1. CdZn3O4 (space group P3m1): r²SCAN elastic constant (C11) 175 GPa, elastic constant (C12) 108 GPa, elastic constant (C13) 106 GPa, elastic constant (C33) 220 GPa, elastic constant (C44) 23.0 GPa, elastic constant (C14) -1.4 GPa
2. rhombohedral MnFe6Co (space group No. 166): r²SCAN elastic constant (C11) 319 GPa, elastic constant (C12) 116 GPa, elastic constant (C13) 73.2 GPa, elastic constant (C33) 337 GPa, elastic constant (C44) 81.7 GPa, elastic constant (C14) -38.9 GPa
3. monoclinic Ba2LaCu5S6 (space group No. 12): r²SCAN elastic constant (C46) -0.7 GPa
4. tetragonal La2MgNi4Ga3 (space group No. 115): r²SCAN elastic constant (C11) 130 GPa, elastic constant (C12) 68.9 GPa, elastic constant (C13) 85.8 GPa, elastic constant (C33) 113 GPa, elastic constant (C66) 7.7 GPa
5. orthorhombic Sc3PtC (space group No. 74): r²SCAN elastic constant (C11) 185 GPa, elastic constant (C12) 78.6 GPa, elastic constant (C13) 91.6 GPa, elastic constant (C22) 194 GPa, elastic constant (C23) 76.2 GPa, elastic constant (C33) 218 GPa
6. orthorhombic Fe4GaAl5 (space group No. 47): r²SCAN elastic constant (C44) 112 GPa, elastic constant (C55) 97.7 GPa, elastic constant (C66) 127 GPa
7. Ba3Sb2Se7 (space group C2/c): r2SCAN+rVV10 elastic constant (C46) 1.0 GPa
8. monoclinic Sc8MgIr2 (space group No. 12): r²SCAN elastic constant (C11) 104 GPa, elastic constant (C12) 46.1 GPa, elastic constant (C13) 29.0 GPa, elastic constant (C22) 122 GPa, elastic constant (C23) 56.8 GPa, elastic constant (C33) 103 GPa
9. CaICl (space group C2/m): r2SCAN+rVV10 elastic constant (C44) 11.8 GPa, elastic constant (C55) 5.0 GPa, elastic constant (C66) 9.5 GPa, elastic constant (C15) 2.0 GPa, elastic constant (C25) -0.1 GPa, elastic constant (C35) -7.6 GPa
10. GeVO4 (space group Cmmm): r2SCAN+U elastic constant (C11) 526 GPa, elastic constant (C12) 22.9 GPa, elastic constant (C13) 227 GPa, elastic constant (C22) 573 GPa, elastic constant (C23) 145 GPa, elastic constant (C33) 480 GPa
11. ZnFeGe2O6 (space group C2/c): r2SCAN+U elastic constant (C11) 202 GPa, elastic constant (C12) 77.6 GPa, elastic constant (C13) 77.7 GPa, elastic constant (C22) 178 GPa, elastic constant (C23) 97.8 GPa, elastic constant (C33) 244 GPa
12. Ni2O(SO4) (space group C2/m): r2SCAN+U elastic constant (C44) 28.2 GPa, elastic constant (C55) 34.4 GPa, elastic constant (C66) 38.2 GPa, elastic constant (C15) 14.6 GPa, elastic constant (C25) 35.2 GPa, elastic constant (C35) 41.0 GPa
13. orthorhombic VNi2P3 (space group No. 26): r²SCAN elastic constant (C44) 95.1 GPa, elastic constant (C55) 114 GPa, elastic constant (C66) 99.9 GPa
14. monoclinic Na3Nd(BO3)2 (space group No. 14): r²SCAN elastic constant (C11) 171 GPa, elastic constant (C12) 31.6 GPa, elastic constant (C13) 42.1 GPa, elastic constant (C22) 103 GPa, elastic constant (C23) 54.5 GPa, elastic constant (C33) 102 GPa
15. monoclinic Ba2ZnGa (space group No. 11): r²SCAN elastic constant (C44) 11.1 GPa, elastic constant (C55) 10.9 GPa, elastic constant (C66) 8.0 GPa, elastic constant (C15) 0.2 GPa, elastic constant (C25) -1.0 GPa, elastic constant (C35) 1.2 GPa
16. rhombohedral NiCo3As3S5 (space group No. 146): r²SCAN elastic constant (C11) 216 GPa, elastic constant (C12) 66.7 GPa, elastic constant (C13) 79.8 GPa, elastic constant (C33) 234 GPa, elastic constant (C44) 99.0 GPa, elastic constant (C14) 3.0 GPa